DFT results

With SevenNet-0 (machine-learned potential), we obtain for cubic ZrScF₆ (Fm3̄m) a formation enthalpy of -3.6 eV atom⁻¹.

Calculations on Ba2RuAgC (P4/mmm) with DFT (PBEsol) yield a formation enthalpy of 0.2 eV atom⁻¹.

With DFT (r2SCAN), we obtain for cubic ZnSrBaTeO₆ (F4̄3m) a formation enthalpy of -2.2 eV atom⁻¹.

Calculations on tetragonal PdNiNb (I4mm) with RPA@r²SCAN yield a formation enthalpy of -0.3 eV atom⁻¹.

With SevenNet-l3i5 (machine-learned potential), we obtain for triclinic SnZn₂SiSbAs₃ (P1) a formation enthalpy of -0.1 eV atom⁻¹.

Calculations on rhombohedral Al₂Ga₅PAs₆ (R3m) with DFT (PBEsol) yield a formation enthalpy of -0.4 eV atom⁻¹.

Calculations on orthorhombic ZnCaBaTe₃ (Cmcm) with hybrid DFT (HSE06) yield a formation enthalpy of -1.5 eV atom⁻¹.

With TPSS, we obtain for monoclinic Mg₂AsP₃ (C2) a formation enthalpy of -0.4 eV atom⁻¹.

With PET-OMAD-S (machine-learned potential), we obtain for monoclinic Ga₃InBNP₄ (Cm) a formation enthalpy of -0.2 eV atom⁻¹.

With MS1, we obtain for tetragonal CuLuS₂ (P4̄2₁m) a formation enthalpy of -1.3 eV atom⁻¹.

Calculations on A15 IrNb₃ with RPA@r²SCAN yield a formation enthalpy of -0.5 eV atom⁻¹.

With rVV10, we obtain for tetragonal BiLaO₂I₂ (P4mm) a formation enthalpy of -2.1 eV atom⁻¹.